| Compound | Case | Method | Remark | Log10 of the uptake rate on O-covered Ru over that on SiO2 (150 °C) | Log10 of the uptake rate on O-covered Ru over that on SiO2 (250 °C) | Log10 of the uptake rate on O-covered Ru over that on SiO2 (350 °C) |
|---|---|---|---|---|---|---|
| Ru(0001), with a quarter layer of O in hcp hollows (2×2) versus amorphous SiO2 with 4.1 OH per nm² | initial uptake of HfCl4 with no inhibitor, p_precursor = 10 Pa | transition-state theory on r2SCAN+rVV10 (no better than guessing on published processes) | this method missed its lab check on sticking probabilities; first steps on ideal surfaces, not a film's selectivity; one patch of a glass that a learned potential made; the slab has a lower form; this approach missed its lab check on selectivity; uptake on O-covered Ru may be too high | 0.0 | 0.0 | 0.0 |